Simulation summary

We ran scalar-relativistic PBE0 on a pair of neutral Te and W atoms in vacuum (head-on approach along the lowest potential curve found, at the stated c.m. energy) (remark: not checked against measurements; lacks spin-orbit coupling, which matters here) and found that its distance of closest approach (at 1 eV) is 1.983 Å, its distance of closest approach (at 3 eV) is 1.909 Å, its distance of closest approach (at 10 eV) is 1.755 Å, its distance of closest approach (at 30 eV) is 1.548 Å and its distance of closest approach (at 100 eV) is 1.260 Å.
When CH3CH2CH2C adsorbed on Al/Sc-terminated Al3Sc(111) is calculated with rev-vdW-DF2 (remark: this method missed its lab check), the formation energy (against CH4(g) and H2(g)) is 3.06 eV.
We ran ωB97M-V//ωB97X-D3(BJ) on the gas-phase dissociative electron attachment e⁻ + Mo(NtBu)2Br2 → Mo(NtBu)2Br⁻ + Br (remark: not checked against measurements; far from the other functionals) and found that its thermochemical threshold energy at 0 K is 1.67 eV.
We ran ωB97X-D3(BJ) on gaseous SiH3(OH) (name: silanol) and found that its zero-point energy is 1.055 eV, its lowest harmonic wavenumber is 200 cm-1 and its highest harmonic wavenumber is 3934 cm-1.
When vacancy-mediated silicon diffusion in MoN (molybdenum mononitride) (Pnma) (Mo-site substitution plus Mo vacancy, b < c < a cell convention) is calculated with PBEsol on r2SCAN geometries (remark: the same calculation in r2SCAN missed its lab check; the perfect host can distort, which makes this less sure; a structure wasn't relaxed in its final electronic state; may not be converged with the cell's size), the activation energy of diffusion at a fixed vacancy concentration is 2.36 eV.
When the boron interstitial in MgO (magnesium monoxide) (Fm-3m) is calculated with DFT-r2SCAN, the Bader charge of the B atom (defect charge +3) is 2.34 e, the Bader charge of the B atom (defect charge 0) is -0.04 e and the Bader charge of the B atom (defect charge -1) is -0.71 e.
We ran a collision-limit estimate on r2SCAN-D4//PBE0-D3(BJ) on the gas-phase reaction HfH(NMe2)3 → Hf(NMe2)3 + H (remark: not checked against measurements) and found that its log10 of an upper bound on the high-pressure rate constant in s⁻¹ (200 °C) is -20.2, its log10 of an upper bound on the high-pressure rate constant in s⁻¹ (300 °C) is -13.8 and its log10 of an upper bound on the high-pressure rate constant in s⁻¹ (400 °C) is -9.3.
We ran a collision-limit estimate on r2SCAN-D4//PBE0-D3(BJ) on the gas-phase reaction WF5(NEtMe) → WF5 + NEtMe (remark: not checked against measurements) and found that its log10 of an upper bound on the high-pressure rate constant in s⁻¹ (200 °C) is -14.2, its log10 of an upper bound on the high-pressure rate constant in s⁻¹ (300 °C) is -8.2 and its log10 of an upper bound on the high-pressure rate constant in s⁻¹ (400 °C) is -4.0.
We ran B3LYP-D4/C-PCM on the second transition state in the aqueous cleavage of the Si-F bond of Si(OH)3-F by water (helped by HF) (3 further explicit waters, etchant at 1 mol/L, associative path; at this point: Si-F breaks and H transfer) and found that its Si-F distance (bond to the leaving group) is 2.146 Å and its magnitude of the imaginary frequency is 156 cm-1.
When a (211) slab of Mo3Al (Pm-3n) (outer planes as cut: Al2Mo2/Mo2/Mo2/Al2Mo2 at depths of 0.0/0.5/1.5/2.0 Å) is calculated with RPBE//rev-vdW-DF2 (remark: not checked against measurements), the surface energy (at mid-range chemical potentials) is 2.80 J/m².
When the carbon interstitial in diamond cubic elemental silicon (charge 0, C2v symmetry, local vibrational mode: the highest of 2) is calculated with PBEsol at r2SCAN's lattice, the harmonic wavenumber (64-site cell, one k-point) is 957 cm-1.
We ran r2SCAN ΔSCF on Zn on Ga's site in β-Ga2O3 (C2/m) (charge -1, on the Ga site with 6 O at 1.94 to 2.07 Å, atom: O with 2 Ga at 1.81 to 1.90 Å and 1 Zn at 2.03 Å, 2.0 Å from the defect) (remark: such values missed their lab check) and found that its core-level O 1s binding-energy shift (relative to the same site in the perfect crystal) is -0.84 eV, its core-level O 1s binding-energy shift (relative to the mean over O's sites in the perfect crystal) is -1.06 eV, its initial-state part of the O 1s shift (relative to the same site in the perfect crystal) is -0.81 eV and its final-state (screening) part of the O 1s shift (relative to the same site in the perfect crystal) is -0.03 eV.
We ran optB88-vdW//r2SCAN+rVV10 on the reaction Hf(NMe2)4 → C8H23HfN4* + H* (by C-H scission; Hf(NMe2)4 = tetrakis(dimethylamido)hafnium) at a full inhibitor layer of HCOOH (bound by HCOOH → CHO2* + ½ H2; 7.6 per nm²) on clean Ru(0001) (A = 1.57 nm² per cell) (remark: not checked against measurements; the inhibitors move aside, over an unknown barrier) and found that its transition-state energy (relative to the separated reactants) is 0.05 eV, its activation barrier (from the adsorbed state) is 1.16 eV, its shift of the transition-state energy by the inhibitor (inhibited less uninhibited surface, each at its best site) is 2.77 eV and its reaction energy (from the separated reactants to the adsorbed products) is -0.81 eV.
When Ce-alloyed polar Pca2₁ HfO2 with Ce on 25% of cation sites (unstressed, one Hf24Ce8O64 SQS, +P to −P along the lowest unconstrained path located, 32 f.u. switched) is calculated with DFT (LDA) (remark: not checked against measurements), the switching barrier is 7.9 meV per formula unit.
We ran PBE0-D3(BJ)//ωB97X-D3(BJ) on the gas-phase reaction ZrF4 + N2H4 → Zr(NH2NH)F3 + HF (remark: the same calculation in ωB97M-V missed its lab check on transition metals' reaction enthalpies) and found that its reaction enthalpy at 298 K is 57.1 kJ/mol.
When O on S's site in free-standing monolayer 1T-ZrS2 is calculated with dielectric-dependent range-separated hybrid r2SCAN, the most stable charge with Fermi level in mid gap is 0.00 e and the only stable charge is 0.00 e.
We ran HSE06 on r2SCAN geometries on a Ga atom (bonded to 5 O at 1.85 to 2.00 Å) in a-InGaZnO (In:Ga:Zn = 3:2:1) (non-defective cell, melt-quench realization 2) (remark: such values missed their lab check; a learned potential made the glass) and found that its quadrupole coupling C_Q of ⁷¹Ga is 18.2 MHz.
When the gas-phase dissociative ionization e⁻ + SnMe(OH)2 → SnMe(OH) + OH⁺ + 2 e⁻ is calculated with CCSD(T)//ωB97X-D3(BJ) (remark: not checked against measurements), the thermochemical threshold energy at 0 K is 15.34 eV.
We ran CCSD(T)//ωB97X-D3(BJ) on the gas-phase dissociation ZnMe(NMe2) → Zn(NMe2) + CH3 (remark: not checked against measurements) and found that its bond dissociation energy at 0 K is 3.33 eV.
We ran one-shot HSE06 on r2SCAN+rVV10 orbitals and geometries on a slab model of the orthorhombic Pca21 ZrO2 (011) surface (free-standing, 8 cation layers) (polarized along c, with NH2⁻ and H⁺ bound to the positive and negative surfaces respectively, each at a coverage of 1 per 38 Å²) (remark: not checked against measurements; sensitive to the arrangement of H; the k-mesh can miss a band edge) and found that its ionisation energy (polarization's positive face) is 6.49 eV, its ionisation energy (polarization's negative face) is 5.65 eV, its electron affinity (polarization's positive face) is 2.37 eV, its electron affinity (polarization's negative face) is 1.52 eV and its theoretical band gap (counting any surface states) is 4.12 eV.
We ran r2SCAN+rVV10 on the etch reaction CuCl2(s) + 2 PMe3(g) → CuCl2(PMe3)2(g) of CuCl2 bulk (C2/m) and found that its overall reaction energy per atom removed is -1.07 eV.
When the SiH2Br2 adsorbate on a Si/Ti-terminated (131) slab of C54-type TiSi2 (bulk axes a < b < c) is calculated with r2SCAN+rVV10//rev-vdW-DF2 (remark: the same calculation in rev-vdW-DF2 missed its lab check; an adsorbate has partly split; some starts fell apart, so it may be short-lived), the adsorption energy (negative if bound) is -1.96 eV and the formation energy (against HBr(g), SiH4(g) and H2(g)) is -3.55 eV.
We ran a collision-limit estimate on r2SCAN-D4//PBE0-D3(BJ) on the gas-phase reaction SiH2(C2H4) → SiH2 + C2H4 (remark: not checked against measurements) and found that its log10 of an upper bound on the high-pressure rate constant in s⁻¹ (200 °C) is -6.0, its log10 of an upper bound on the high-pressure rate constant in s⁻¹ (300 °C) is -1.8 and its log10 of an upper bound on the high-pressure rate constant in s⁻¹ (400 °C) is 1.1.
When the transition state of the gas-phase oxidative addition Pt(CH3)2(cod) + HCl → PtH(CH3)2(cod)Cl (singlet path; cod: 1,5-cyclooctadiene) is calculated with ωB97X-D3(BJ), the magnitude of the imaginary frequency is 601 cm-1 and the total Hirshfeld charge on the first reactant's atoms is 0.23 e.
When gaseous WClBr2⁺ (triplet, cation of: dibromochlorotungsten) is calculated with ωB97X-D3(BJ) (remark: a ground state's spin is unsure), the W-Cl distance is 2.167 Å, the shortest W-Br distance (center to ligand) is 2.309 Å, the longest W-Br distance (center to ligand) is 2.323 Å, the Br-W-Br angle is 112 degrees, the smallest Br-W-Cl angle is 118 degrees and the largest Br-W-Cl angle is 129 degrees.
When an amorphous SiO2 film with Pt(111) top and bottom electrodes (interface #2) is calculated with DFT-HSE06 (remark: one small model of the interface; run without spin; this method failed its lab check on electron barriers), the hole barrier from the Fermi level to the oxide's VBM is 3.39 eV.
We ran DLPNO-CCSD(T)/CBS//B3LYP-D4 plus ωB97M-V/SMD solvation on the aqueous cleavage of the Si-Sb bond of SiH2(OH)-SbH2 (a cluster model of antimony-doped silicon) by OH⁻ (3 additional explicit water molecules, 1 M etchant, associative mechanism) (remark: this method missed its lab check) and found that its Gibbs energy barrier at 25 °C (largest rise from the reactants or any minimum reached first) is 61.0 kJ/mol and its log10 of the Eyring rate per bond in s⁻¹ (25 °C, 1 mol/L of etchant) is 2.1.
We ran PBEsol (partly with r2SCAN force constants) + T-matrix and Boltzmann transport on strontium at the silicon position in 4H-carborundum (4H phase, silicon k position, q = -2, 1×10²⁶ defects/m³, orientation-averaged, no scattering by free electrons or holes) (remark: the same calculation in r2SCAN missed its lab check on dopants that give free carriers; may not be converged in the phonon mesh; from a small supercell, whose images affect the defect strongly) and found that its lattice thermal conductivity at 300 K (with only the defect's mass change) is 194 W/(m K).
When the gas-phase reaction PtF3 → PtF2 + F is calculated with PBE0-D3(BJ), the Pt-F distance to the leaving ligand in the reactant is 1.867 Å, the total Wiberg-Mayer bond order to the leaving ligand is 0.77, the relaxed force constant of the bond that breaks is 441 N/m, the Bader charge on the leaving ligand in the reactant is -0.46 e and the electronic dissociation energy to unrelaxed fragments is 218 kJ/mol.
We ran HSE06 on r2SCAN+rVV10 geometries on baddeleyite-type TiO2 with 5 Hf for Ti in 8 formula units (one special quasirandom structure, stress-free, space group P1) (remark: not checked against measurements; the baddeleyite-type cell's phonons weren't tested) and found that its theoretical band gap is 4.23 eV.
We ran ωB97M-V/C-PCM//B3LYP-D4 on the combined attack of H3PO4 and H3O⁺ on B(OH)2–OSi(OH)3 with B–O bond rupture in water (molecular model of borosilicate glass) (associative mechanism, 3 additional explicit waters, preformed etchant complex at 1 mol/L) (remark: this method missed its lab check; in ωB97M-V/SMD it lies below a neighboring minimum, so is no barrier from that side) and found that its Gibbs energy of the second transition state relative to the separated reactants (H transfer, 25 °C) is 61.3 kJ/mol and its Gibbs energy of the third transition state relative to the separated reactants (B-O breaks, 25 °C) is 54.7 kJ/mol.
We ran transition-state theory on optB88-vdW//r2SCAN+rVV10 (no better than guessing on published processes) on the initial uptake of (benzene)(1,3-cyclohexadiene)ruthenium with no inhibitor on Si(100)-(2×1), with one H on each dimer atom versus amorphous SiO2 with 4.1 OH per nm² (precursor at 10 Pa) (remark: r2SCAN+rVV10 missed its lab check on sticking probabilities; first steps on ideal surfaces, not a film's selectivity; one patch of a glass that a learned potential made; the limits are for a further step that takes 1 s or no time; the slab has a lower form; this approach missed its lab check on selectivity; uptake on H-terminated Si may be too low; uptake on SiO2 may be too low) and found that its lower limit of log10 of the uptake rate on H-terminated Si over that on SiO2 (150 °C) is -12.9, its lower limit of log10 of the uptake rate on H-terminated Si over that on SiO2 (250 °C) is -12.3, its lower limit of log10 of the uptake rate on H-terminated Si over that on SiO2 (350 °C) is -10.2, its upper limit of log10 of the uptake rate on H-terminated Si over that on SiO2 (150 °C) is -6.1, its upper limit of log10 of the uptake rate on H-terminated Si over that on SiO2 (250 °C) is -2.2 and its upper limit of log10 of the uptake rate on H-terminated Si over that on SiO2 (350 °C) is 0.5.